Simulation summary

1. a-GaZnO (Ga:Zn = 5:1), O atom (bonded to 2 Ga and 1 Zn at 1.86 to 2.04 Å) (the higher in coupling of 2 such), non-defective cell, melt-quench realization 2: r2SCAN (remark: such values missed their lab check; a learned potential made the glass) ¹⁷O NMR quadrupolar coupling parameter C_Q 5.60 MHz, asymmetry parameter of the nuclear quadrupole interaction 0.85
2. pristine (0001) facet of Ru, ordered monolayer of the phosphonic acid C4H11O3P (R-PO(OH)2 → RPO3* + H2, R = butyl), 1-molecule cell, 3.17 molecules/nm²: optB88-vdW on rev-vdW-DF2 geometries (remark: not checked against measurements; noisy by about 0.05 eV) substrate workfunction (WF) before SAM deposition 5.32 eV
3. interstitial Na in amorphous SrTiO$_3$, charge: +1, configurational average over supercells: PBEsol on r²SCAN geometries (remark: not checked against measurements; a learned potential made the glass) effective migration barrier over 10 Å, measured from the lowest site 1.39 eV
4. the gas-phase dissociative ionization e⁻ + CrOCl4 → CrOCl3⁺ + Cl + 2 e⁻: B2GP-PLYP-D3(BJ)//ωB97X-D3(BJ) (remark: not checked against measurements; the double hybrid and the other functionals disagree) thermodynamic energy threshold E$_{thr}$ at 0 K 8.70 eV
5. antimony-doped 4H-SiC (P6_3mc) containing 1.3×10²¹ cm⁻³ of substitutional Sb_C (2.78% of that sublattice), ordered array of neutral impurities on hexagonal (h) sites, 4 nearest-neighbor Si, pure host's r2SCAN lattice, local symmetry 3m, spin-orbit coupling neglected: TASK on r²SCAN geometries (remark: the same calculation in HSE06 missed its lab check; another form is close in energy, and other methods may prefer it; the mass is rough, as the band is strongly mixed) optical m* for n-type carriers 0.445 mₑ, unscreened plasma energy ħω_p 2.04 eV
6. loss of one H atom from adsorbed CH$_3$C(CH$_3$)NCCHN to the Al/Co-terminated CoAl(110) surface, leaving CH$_3$C(CH$_2$)NCCHN* and H*: optB88-vdW//rev-vdW-DF2 (remark: not checked against measurements) reaction energy for separately adsorbed reactants and products -0.04 eV
7. the gas-phase ligand exchange HfF4 + AlI3 → HfF3I + AlFI2: ωB97X-D3(BJ) reaction entropy change ΔS at 298 K and a pressure of 1 bar 23.1 J/(mol K), ΣZPE(products) − ΣZPE(reactants) 0.7 kJ/mol
8. wurtzite Al$_{0.917}$Y$_{0.083}$N, 180° domain wall, (10-10) wall plane, IDB* zigzag wall, one random alloy configuration, 216-site supercell: r²SCAN+rVV10 (remark: not checked against measurements) areal energy density of the domain wall 185 mJ/m², mean domain-wall motion barrier (rigid planar wall, one step) 530 mJ/m²
9. α-quartz SiO2 in P3221, vacancy of O next to a vacancy of O, charge +1, spin 1/2, about C1 symmetry, nucleus: Si with 4 O at 1.61 to 1.62 Å, 3.07 Å from the atom with the most spin: DD-PBE0 on HSE06 geometries (remark: this charge is never the stable one; the isotropic part lacks core polarization) ²⁹Si Fermi contact term -21.8 MHz, silicon-29 dipolar hyperfine coupling constant (A∥ − A$_{iso}$)/2 -1.72 MHz
10. one Au atom on free-standing monolayer GaSe with one Se vacancy in the upper face: r²SCAN+rVV10 (remark: not checked against measurements; the highest hop lies on one face, not in the crossing) through-sheet diffusion barrier from above, starting at the landing site 3.01 eV, through-layer migration barrier for an atom landing on the lower face, relative to its landing site 0.21 eV
11. the Σ33 (441)[1-10] symmetric tilt grain boundary in fcc Ag: RPBE (remark: the same calculation in r2SCAN missed its lab check; a lower structure may exist; may depend on the cell's size) interfacial energy of the grain boundary 0.377 J m⁻²
12. N_O substitutional defect in the TaC(001)/m-HfO$_2$(001)/TaC(001) heterostructure, monoclinic HfO$_2$ region, 9.1 Å away from the last atomic plane of the electrode at interface 1, bonded to 3×Hf, 7.5×10¹³ cm⁻²: LAK (remark: one site in one model) q at E$_F$ of the electrode -1 e, electron transfer to the electrode from the defect (QTAIM/Bader), number of electrons -0.38, q$_B$(N), the net Bader charge -1.73 e
13. a-GaZnO (Ga:Zn = 1:1), Ga atom (neighbours O at 1.81, 1.83, 1.85 and 1.86 Å; nearest metal Zn at 3.05 Å; 4.11 Å from the defect) at an O vacancy (charge +1; the missing O was bonded to 2 Ga and 1 Zn; nearest metals Ga at 1.9 Å, Zn at 2.2 Å, Ga at 2.9 Å, Ga at 3.0 Å and Ga at 3.6 Å): LAK on r²SCAN geometries (remark: not checked against measurements; a learned potential made the glass; the isotropic part lacks core polarization; this form is never the stable one in HSE06) ⁶⁹Ga Fermi-contact hyperfine constant -28.1 MHz, smallest-magnitude principal component of the ⁶⁹Ga HFC tensor -27.0 MHz, intermediate-magnitude principal value of the ⁶⁹Ga hyperfine tensor -28.5 MHz, ⁶⁹Ga hyperfine principal value (largest in magnitude) -28.7 MHz
14. H-covered Si(001)-(2×1) with rebonded SB step edges, apart from the reacting sites, reaction SiHCl3(g) → SiHCl2* + Cl* (dissociative adsorption) at two neighbouring rebonded atoms at a step's foot (bare Ge and bare Ge), 4.73 nm² slab cell: transition-state theory on rev-vdW-DF2//r²SCAN+rVV10 (remark: r2SCAN+rVV10 missed its lab check on barriers) base-10 logarithm of the per-site rate (s⁻¹, per free site) of barrier crossing from the gas at 1 Torr and 400 °C 3.1, base-10 logarithm of the per-site rate (s⁻¹, per free site) of barrier crossing from the gas at 1 Torr and 600 °C 2.8, base-10 logarithm of the per-site rate (s⁻¹, per free site) of barrier crossing from the gas at 1 Torr and 800 °C 2.6, base-10 logarithm of the per-site rate (s⁻¹, per free site) of barrier crossing from the gas at 1 Torr and 1000 °C 2.5, log10 k (s⁻¹) for barrier crossing from the adsorbed state, 400 °C 11.3, log10 k (s⁻¹) for barrier crossing from the adsorbed state, 600 °C 11.4
15. Si at the bcc Mo Σ11 (332)[1-10] symmetric tilt boundary, one solute per 0.93 nm² of boundary area: RPBE (remark: only its sign in r2SCAN was checked against measurements) Rice-Wang change in cleavage work per impurity atom (negative when embrittling), impurity at its minimum-energy site on either cleaved surface -0.68 eV
16. gas-phase reaction [Ba(OMe)2]2 → 2 Ba(OMe)2: a collision-limit estimate on ωB97M-V//PBE0-D3(BJ) (remark: not checked against measurements) maximum possible log10 k∞ at 200 °C, k∞ in s⁻¹ -2.3, maximum possible log10 k∞ at 300 °C, k∞ in s⁻¹ 1.7, maximum possible log10 k∞ at 400 °C, k∞ in s⁻¹ 4.5
17. thermal ALD of Ir on Ir(111) from IrCl(CO)3, then O2, doses: 10 Pa for 2 s then 100 Pa for 10 s, with 5 s purges: a mean-field microkinetic model on rev-vdW-DF2 (worse than guessing on published processes) (remark: this model missed its lab check; the model has no sink for the precursor's carbon, so any that stays limits growth; by-products leave only because the model's crowding weakens their binding; self-limited growth; growth may be false, as it's under a layer whose volatility is assumed) net Ir GPC at 200 °C 2.2 atoms/nm²
18. dissociation of adsorbed CH$_3$CHCHC into adsorbed CH$_2$CHCHC and H on W(110): optB88-vdW//rev-vdW-DF2 (remark: not checked against measurements) reaction energy for separately adsorbed reactants and products -0.55 eV
19. amorphous InGaZnO4 of low density (5.24 g/cm³), In atom (bonded to 5 O; 3.47 Å from the defect) at interstitial H (charge -1; as a hydroxyl; nearest metals Zn at 2.7 Å, In at 2.7 Å, Ga at 3.0 Å, Ga at 3.1 Å and In at 3.2 Å): LAK on r²SCAN geometries (remark: such values missed their lab check, which had only other elements; a learned potential made the glass; metals trap two of the electrons, and in HSE06 such forms are almost never as stable as charge +1; includes a lasting rearrangement of the glass) ¹¹⁵In NQCC (C_Q) 212 MHz
20. amorphous In-Ga oxide (In:Ga = 1:1), H atom (neighbours In at 1.95 Å (which has 5 O); nearest O at 2.05 and 2.26 Å) with the most spin in its sphere at interstitial H (charge 0; as H on metal; nearest metals In at 1.9 Å, Ga at 2.3 Å, In at 2.5 Å, Ga at 2.9 Å and In at 3.1 Å): r2SCAN (remark: a learned potential made the glass; the structure isn't a minimum in HSE06; this form is never the stable one in HSE06) s contribution to the local spin moment in the PAW sphere 0.246 electrons
21. the gas-phase dissociative electron attachment e⁻ + Te(NH2) → Te⁻ + NH2: r²SCAN-D4//ωB97X-D3(BJ) (remark: not checked against measurements) thermodynamic energy threshold E$_{thr}$ at 0 K 0.24 eV
22. vanadium-doped monoclinic HfO$_2$, S.G. P21/c, cation-site fractions 12.5% V and 3.12% compensating vacancies, stress-free, Hf$_{27}$V$_4$O$_{64}$ SQS supercell, one configuration: HSE06 on r²SCAN+rVV10 geometries (remark: not checked against measurements) top of the occupied states relative to that of the polar Pca2_1 phase, anion-aligned -0.01 eV, CBO with respect to the polar Pca21 phase, aligned at the anions 0.03 eV
23. amorphous Al$_2$O$_3$ bearing 7.2 fluorine atoms per square nanometer, Si atom (bonded to H and 3 N) of intact adsorbed SiH(NMe2)3, adsorbate coverage of 0.90 per nm²: PBEsol ΔSCF on r²SCAN+rVV10 geometries (remark: not checked against measurements; one small patch, and a learned potential made the glass; the surface is metastable, as it has a lower form) core-level Si 2p3/2 binding-energy shift (relative to Si bonded to H and 3 N in gaseous SiH(NMe2)3) 1.45 eV
24. 4H-SiC in P63mc, F on C's site, 4H polytype, hexagonal (h) C site, charge +1, F relaxed off the site, no free-carrier scattering, averaged over directions: r²SCAN + T-matrix and Boltzmann transport (remark: this method missed its lab check on dopants that give free carriers; the defect's scattering is probably a little low; rough, as it's largely extrapolated to long waves) κ$_{ph}$ (T = 300 K, n$_{def}$ = 1 × 10²¹ cm⁻³) 65.2 W/m·K